Computed values

| Compound | Symmetry | Case | Theory | Remark | Result |
|---|---|---|---|---|---|
| L12 Pt3Ag | Pm-3m, No. 221 | - | r2SCAN+D3(BJ)-ATM | - | electronic density of states near the Fermi level (within about 0.4 eV) 0.822 states/eV per atom |
| Ba2Sr3Al5Sn | P-6m2, No. 187 | Ga atom occupying an Al lattice site (GaAl) (3-fold site), substituted fraction x = 1/20 | HSE06 hybrid DFT | doubtful | electronic density of states near the Fermi level (within about 0.4 eV) 0.264 states/eV per atom |
| Sr2La6Li3Mg | I4mm | - | DFT (PBEsol) | - | electronic density of states near the Fermi level (within about 0.4 eV) 1.453 states/eV per atom; formation energy referenced to the P4/mmm phases of SrLa3Mg2 and SrLa3Li2 3.736 meV atom⁻¹ |
| Pd2Ag5 | C2/m, No. 12 | - | r2SCAN+SOC | - | electronic density of states near the Fermi level (within about 0.4 eV) 0.265 states/eV per atom |